Calculated properties

Q: What does r²SCAN fit to orders, Monte Carlo give for cubic RbMnBr₃ (rubidium manganese bromide) (Pm3̄m) (transition: Néel)?
A: The T_N (fit to magnetic configurations) is 141 K.
When RbMnBr3 (CsNiCl3 type, P63/mmc) is measured, the Néel temperature is 8.8 K.

Q: What does r2SCAN give for tetragonal intermetallic Mn₂Ir₃ (I4/mmm)?
A: The E_form is -0.36 eV atom⁻¹.